At the PBEsol at r2SCAN's lattice level, B on Si's site next to Pt on Si's site in diamond cubic Si (space group Fd-3m) (charge +1, C3v symmetry) shows a mean B–Si distance over 3 neighbors of the defect B atom in a 64-site cell with one k-point of 2.075 Å.

At the PBEsol at r2SCAN's lattice level, a B atom occupying a C lattice site complexed with an O atom occupying a C lattice site (B_{C}–O_{C}) in 4H-SiC (4H polytype, charge +1, Cs symmetry) shows an average B–Si bond length over 3 bonds to the defect B of 1.891 Å and an average O–Si bond length over 3 bonds to the defect O of 1.935 Å.